{"formula": "In2Sc2Y3N7", "sg": "R3m", "case": "substitutional lanthanum on the yttrium site (site 1 of 3), 1 in 9", "xc": "DFT (PBEsol)", "energy of substitution [eV]": 1.46}
{"formula": "Rh3Ti5", "sg": "Im-3m", "case": "substitutional copper on the rhodium site, 1 in 12", "xc": "DFT (PBEsol)", "energy of substitution [eV]": 1.57}
{"formula": "Ag5PO4Se", "sg": "P4/nmm", "case": "Si substituting for P, 1 in 4", "xc": "hybrid DFT (HSE06)", "remark": "doubtful: it includes the strain energy of another functional's geometry", "energy of substitution [eV]": 1.33}
{"formula": "Cu4La2MgSi3", "sg": "P-4m2", "case": "substitutional calcium on the magnesium site, 1 in 4", "xc": "r²SCAN+SOC", "remark": "doubtful: it includes the strain energy of another functional's geometry", "energy of substitution [eV]": 0.69}
{"formula": "L12 SnNi3", "case": "substitutional tantalum on the tin site, 1 in 8", "xc": "PET-OMat-S (machine-learned potential)", "energy of substitution [eV]": -0.82}
{"formula": "InHf4N3", "sg": "P6_3/mmc", "case": "substitutional oxygen on the nitrogen site (site 2 of 2), 1 in 18", "xc": "r²SCAN+D3(BJ)-ATM", "energy of substitution [eV]": -0.55}
{"formula": "WSi4C5", "sg": "R3m", "case": "substitutional gallium on the silicon site (site 4 of 4), 1 in 16", "xc": "DFT (r2SCAN)", "remark": "doubtful: the cells may differ in a second way, such as a distortion that only some of them made, so their differences needn't come from the stated change", "energy of substitution [eV]": 1.63}
{"formula": "GaAl3PAs3", "sg": "Amm2", "case": "Cd substituting for Al (next to 4 As), 1 in 18", "xc": "DFT (r2SCAN)", "energy of substitution [eV]": 1.95}
{"formula": "BiAt", "sg": "C2/m", "case": "substitutional phosphorus on the bismuth site (5-fold site), 1 in 12", "xc": "HSE06+D3(BJ)", "remark": "doubtful: it includes the strain energy of another functional's geometry", "energy of substitution [eV]": 1.50}
{"formula": "Al4Bi2O9", "sg": "Pbam", "case": "substitutional cadmium on the aluminum site (6-fold site), 1 in 8", "xc": "r²SCAN+D3(BJ)-ATM", "energy of substitution [eV]": 7.83}
{"formula": "NiPt8La3", "sg": "R-3m", "case": "substitutional yttrium on the lanthanum site (20-fold site), 1 in 12", "xc": "DFT (r2SCAN)", "energy of substitution [eV]": 0.54}
{"formula": "Y2H2ClI3", "sg": "P3m1", "case": "substitutional bromine on the chlorine site, 1 in 4", "xc": "DFT (LDA)", "remark": "doubtful: it includes the strain energy of another functional's geometry", "energy of substitution [eV]": 0.31}
{"formula": "monoclinic arsenic tritelluride", "case": "substitutional tungsten on the arsenic site (6-fold site), 1 in 12", "xc": "SOGGA11", "remark": "doubtful: it includes the strain energy of another functional's geometry", "energy of substitution [eV]": 0.80}
{"formula": "ordered In0.25Al0.75P0.75Sb0.25", "sg": "R3m", "case": "substitutional zinc on the aluminum site (next to 4 P), 1 in 12", "xc": "SevenNet-l3i5 (machine-learned potential)", "energy of substitution [eV]": 0.68}
{"formula": "Al4AuPd3Ca2", "sg": "P-4m2", "case": "substitutional sodium on the calcium site, 1 in 8", "xc": "DFT (r2SCAN)", "energy of substitution [eV]": 1.38}
{"formula": "4Hb-TaSe2", "sg": "P63/mmc", "case": "Sb substituting for Se (site 2 of 2), 1 in 32", "xc": "r²SCAN+SOC", "remark": "doubtful: it includes the strain energy of another functional's geometry", "energy of substitution [eV]": 2.20}
{"formula": "In2PSb", "sg": "P1", "case": "S substituting for Sb (site 2 of 2), 1 in 9", "xc": "r²SCAN+SOC", "remark": "doubtful: it includes the strain energy of another functional's geometry", "energy of substitution [eV]": -0.36}
{"formula": "epsilon-FeSi-type nickel monosilicide", "case": "substitutional vanadium on the silicon site, 1 in 16", "xc": "PET-MAD-S 1.6 (machine-learned potential)", "energy of substitution [eV]": -0.86}
{"formula": "HgYb", "sg": "Pm-3m", "case": "substitutional titanium on the ytterbium site, 1 in 16", "xc": "BEEF-vdW", "remark": "doubtful: it includes the strain energy of another functional's geometry", "energy of substitution [eV]": 2.03}
{"formula": "LaTi2O6", "sg": "I-42m", "case": "Sr substituting for La, 1 in 4", "xc": "DFT (LDA)", "remark": "doubtful: it includes the strain energy of another functional's geometry", "energy of substitution [eV]": 3.17}
{"formula": "Rh4TiMg3", "sg": "P4/mmm", "case": "substitutional copper on the rhodium site, 1 in 16", "xc": "hybrid DFT (HSE06)", "energy of substitution [eV]": 1.05}
{"formula": "HfCo2Si2", "sg": "I4/mmm", "case": "substitutional lanthanum on the hafnium site, 1 in 5", "xc": "AM05", "remark": "doubtful: it includes the strain energy of another functional's geometry", "energy of substitution [eV]": 0.97}
{"formula": "WV3", "sg": "P4/mmm", "case": "substitutional molybdenum on the tungsten site, 1 in 8", "xc": "r²SCAN+SOC", "remark": "doubtful: it includes the strain energy of another functional's geometry", "energy of substitution [eV]": -0.12}
{"formula": "A15 PtTi3", "case": "substitutional nickel on the platinum site, 1 in 8", "xc": "DFT (PBEsol)", "energy of substitution [eV]": 1.93}
{"formula": "Al4InAg3La2", "sg": "P-4m2", "case": "substitutional zinc on the silver site (5-fold site), 1 in 12", "xc": "MACE-MPA-0 (machine-learned potential)", "energy of substitution [eV]": -0.16}
{"formula": "Ga3In3SeTe5", "sg": "Cm", "case": "substitutional mercury on the gallium site (site 2 of 3), 1 in 9", "xc": "rVV10", "energy of substitution [eV]": 0.94}
{"formula": "AuAg2", "sg": "I4/mmm", "case": "Cu substituting for Ag, 1 in 18", "xc": "DFT (PBEsol)", "energy of substitution [eV]": 0.29}
{"formula": "ordered Cd0.4Zn0.6S0.2Se0.8", "sg": "C2", "case": "substitutional magnesium on the zinc site (next to 1 S and 3 Se), 1 in 9", "xc": "r²SCAN+D3(BJ)-ATM", "remark": "doubtful: it includes the strain energy of another functional's geometry", "energy of substitution [eV]": -1.26}
{"formula": "SnGa4In3Ba2", "sg": "C222", "case": "substitutional zinc on the gallium site (site 2 of 3), 1 in 12", "xc": "N12", "remark": "doubtful: it includes the strain energy of another functional's geometry", "energy of substitution [eV]": 0.19}
{"formula": "RuAl2", "sg": "Fddd", "case": "O substituting for Al, 1 in 16", "xc": "r²SCAN+D3(BJ)", "energy of substitution [eV]": 2.04}
{"formula": "ordered Cd0.25Zn0.75Se", "sg": "Amm2", "case": "substitutional tellurium on the selenium site (next to 2 Cd and 2 Zn), 1 in 16", "xc": "hybrid DFT (HSE06)", "remark": "doubtful: it includes the strain energy of another functional's geometry", "energy of substitution [eV]": 0.75}
{"formula": "ordered Mg0.25Zn0.75Pt", "sg": "I4/mmm", "case": "substitutional cadmium on the zinc site (next to 4 Mg and 8 Pt), 1 in 15", "xc": "r²SCAN+SOC", "remark": "doubtful: it includes the strain energy of another functional's geometry", "energy of substitution [eV]": 0.60}